Simulation summary

Calculations on Sn3GeSi2N8 (#6) with DFT (PBE) yield an a-axis lattice constant of 8.124 Å, a unit-cell edge length b of 3.198 Å and a unit-cell edge length c of 8.365 Å. Calculations on a neutral N-site vacancy (V(N)) (next to 2 Hf and 4 Ti) in TiHfN (#65) (24-atom simulation cell, with respect to the elemental phases) with SevenNet-l3i5 (machine-learned potential) yield an E_f of 4.32 eV. With MACE-MPA-0 (machine-learned potential), we obtain for TiHfSiGe(0 1 0) surface (#6) (film thickness 16.5 Å) a γ_surf of 1.66 J/m^2. With PBE+rVV10L, we obtain for Mn9Ag2IrN3 (P-3m1) a DOS within ~0.4 eV of EF of 0.770 states/eV per atom, a spin polarisation in the vicinity of the Fermi level of 17.22 % and a maximum site-projected spin moment of 3.142 μB. With PBE0@PBE, we obtain for zinc blende GaN(1 1 0) surface (#216) (film thickness 6.3 Å) a computed minimum direct band gap of 3.688 eV. In the lab, bulk GaN (zincblende, F-43m) shows a band gap of 3.23 eV (298 K). Calculations on As at the Sb position (As(Sb)) in Zn2CaSb2 (#164) (substituted fraction x = 1/12) with DFT (PBEsol) yield a DOS within ~0.4 eV of EF of 0.066 states/eV per atom. With r2SCAN meta-GGA, we obtain for Ba2SeSO6 (#6) (remark: doubtful: it includes the strain energy of another functional's geometry) a ΔE_mix vs. P21/m BaSO3 and P21/m BaSeO3 of 0.577 meV/atom. With r2SCAN+D4, we obtain for a neutral Te antisite on the In site (Te(In)) in Ga3InTeSe3 (#156) (-0.75% biaxial epitaxial strain on (0001) (ordered-phase indexing), 32-atom simulation cell) (remark: doubtful) a computed widest band gap in the vicinity of the Fermi level of 0.203 eV.